Calculated properties

Within r2SCAN, Zn₃PdIr₂ (Cmmm, no. 65) is found to have a lowest q = 0 optical phonon frequency ν_opt (minus sign if imaginary) of 52.95 1/cm.
Within vdW-DF-cx, BN (P-6m2, no. 187) is found to have a lowest q = 0 optical phonon frequency ν_opt (minus sign if imaginary) of 65.95 1/cm.
Within HSE06, SnC₂N₄ (Pn-3m, no. 224) is found to have a lowest q = 0 optical phonon frequency ν_opt (minus sign if imaginary) of -133.8 1/cm.
Within r2SCAN, Zn₃AuPd₂ (P4/mmm, no. 123) ((001) in-plane biaxial strain of +0.5%) is found to have a lowest q = 0 optical phonon frequency ν_opt (minus sign if imaginary) of 59.50 1/cm.
Within PET-OMat-S (machine-learned potential), Al₂Ga₄N₅Sb (P3m1, no. 156) is found to have a lowest q = 0 optical phonon frequency ν_opt (minus sign if imaginary) of -50.32 1/cm.
CdGeTeO6 (P312) was studied in r2SCAN, where its lowest q = 0 optical phonon frequency ν_opt (minus sign if imaginary) equals 130.2 1/cm.
Within HSE06, MnV₃Ta₂ (R-3m, no. 166) (same cell size and shape as Zr₂V₃Mn) is found to have a lowest q = 0 optical phonon frequency ν_opt (minus sign if imaginary) of 131.5 1/cm.
HfNI (P4/nmm, no. 129) (same cell size and shape as ThNI) was studied in MACE-MPA-0+D3(BJ) (machine-learned potential), where its lowest q = 0 optical phonon frequency ν_opt (minus sign if imaginary) equals -68.04 1/cm.